First-principles data

FePt2Cu (Pmmm) by DFT (r2SCAN) → E_form -0.31 eV atom⁻¹
CaCu4S3 (Cmcm) by DFT (r2SCAN) → E_form -0.70 eV atom⁻¹
La2Pd3Zn5 (Ibam) by DFT (r2SCAN) → E_form -0.60 eV atom⁻¹
SrMgPdSn2 (I-4m2) by DFT (r2SCAN) → E_form -0.60 eV atom⁻¹
MnPd4Ag3 (I4/mmm) by DFT (r2SCAN) → E_form -0.19 eV atom⁻¹
BaSbSe2F (P-1) by r2SCAN+rVV10 → E_form -1.94 eV atom⁻¹
SrAuIn6 (P4/mmm) by DFT (r2SCAN) → E_form -0.36 eV atom⁻¹
Ba2Pd6CuGe (C2/m) by DFT (r2SCAN) → E_form -0.51 eV atom⁻¹
Ra2HfSe4 (I4/mmm) by r2SCAN+rVV10 → E_form -2.01 eV atom⁻¹
Y3Ag2Si3 (Cmcm) by DFT (r2SCAN) → E_form -0.66 eV atom⁻¹
CeAl(BO3)2 (R-3) by r2SCAN+U → E_form -3.23 eV atom⁻¹
Rh2MoO6 (P-31m) by DFT (r2SCAN) → E_form -1.38 eV atom⁻¹